| Formula | Space group | Case | Theory | Remark | Result |
|---|---|---|---|---|---|
| potassium silver copper telluride (K2AgCuTe2) | P-6m2, hexagonal | - | GGA-PBEsol | - | bulk modulus 30 GPa |
| strontium gold arsenide (SrAuAs) | P-6m2, hexagonal | - | HSE | - | lowest optical phonon at the zone centre (negative if imaginary) 65.87 cm⁻¹ |
| Ti6SeO5 | P-62m, hexagonal | under biaxial strain of -2% in the (10-10) plane | GFN1-xTB (tight binding) | without LO-TO splitting | highest zone-center phonon frequency 373 cm-1 |
| ordered FeSn0.5Ge0.5 | Fm-3m, cubic | - | HSE | - | theoretical band gap 0.00 eV |
| Ti2PS2 | C2/m, monoclinic | - | HSE06+D3(BJ) | - | theoretical band gap 0.00 eV |
| Hf-Pt-Rh compound Hf4PtRh | P4/mmm, tetragonal | - | PBEsol+SOC | - | theoretical band gap 0.00 eV |
| ordered RbCl0.25Br0.75 | Pm-3m, cubic | under uniaxial strain of +2.4% in the [110] direction, other dimensions fixed | HSE | - | theoretical band gap 5.44 eV |
| ordered Mo0.5W0.5O3 | P4/n, tetragonal | - | r²SCAN | - | highest zone-centre vibration of the computed cell 1053 cm⁻¹ |